Calculated properties

At the r2SCAN on r2SCAN+rVV10 geometries level, a slab model of the orthorhombic Pca21 Hf$_{0.5}$Zr$_{0.5}$O$_{2}$ (111) surface (free-standing, 6 cation layers) (polar axis c, Hf and Zr in alternate planes, with 1 × (OH⁻ added on the positive face and H⁺ added on the negative face), doped with 2 La for Hf and 1 O vacancy per 45 Å² cell, dopants in the outermost cation layer at the polarization's positive face) (remark: not checked against measurements; sensitive to the arrangement of H) shows a vacuum-level step change ΔΔE_vac (doped minus undoped, positive minus negative side of the polarisation) of -1.31 eV.